Simulation summary

Task: estimate the r2SCAN+D3(BJ) result for Ti4Te5S3 (Cm, no. 8) (cell parameters taken from Hf4Te5S3).
Answer: mean nearest-neighbour distance 2.547 Å and average first-shell bond length around the Ti site 2.667 Å

Task: estimate the DFT-PBEsol result for TaMo2N3 (R32, no. 155).
Answer: ΔH_f -0.78 eV per atom

Task: estimate the rev-vdW-DF2 result for AsOF (P21, no. 4) (-1% equibiaxial strain in (010)).
Answer: longest F–X distance (X = first-shell neighbor) 1.827 Å and relative change in the (010) interplanar spacing 0.559 %

Q: What does DFT-PBEsol give for Re3Ge (I4/mmm, no. 139)?
A: The volume per atom is 14.4 Å³ per atom.